Simulation summary

Calculations on a Σ3 (112) twin boundary in molybdenum with oxygen replacing the host atom at one spacious site per 2 boundary unit cells with r²SCAN (relaxing) yield a segregation energy per defect of -0.142 eV and an excess volume of 0.606 Å.